Computed values

formula  theory  remark  d_min(adatom–W) at the lowest-energy adsorption site [Å]  perpendicular height over the clean surface's highest atom, in the most favorable site [Å]  Bader charge at the lowest-energy site [e]  unsigned Hirshfeld spin moment of the adatom in its ground-state adsorption site [Bohr magnetons]
single copper adatom on W(110) whose surface layer is a quarter Bi  r2SCAN+rVV10  the adatom is metastable, as it's lower once it enters or rearranges the surface; the added element's arrangement is assumed  2.57  0.76  -0.27  0.00